With PBEsol + Landauer transport, we obtain for the Σ7 (321) symmetric tilt boundary about [$\bar{1}$11] in CsCl-type NiAl with cobalt in place of aluminum (number of solute atoms per unit GB area = 1.09 nm⁻²) (remark: the same calculation in r2SCAN missed its lab check on pure metals' clean boundaries; what a magnetic solute adds depends strongly on the functional; may not be converged) an AR_↑ of 1.40 fΩ m² and a specific resistance of the spin-down channel of 1.70 fΩ m².

With r2SCAN + Landauer transport, we obtain for Co substitutionals on Si sites at the (101) TB in C54 TiSi$_2$ (2.49 solute atoms nm⁻², cell setting with a shortest and c longest) (remark: this method missed its lab check on pure metals' clean boundaries; the functionals differ widely on the added resistance; what a magnetic solute adds depends strongly on the functional; the functionals differ on the solute's moment; may not be converged) an AR_↑ of 2.35 fΩ m² and a specific resistance of the spin-down channel of 2.88 fΩ m².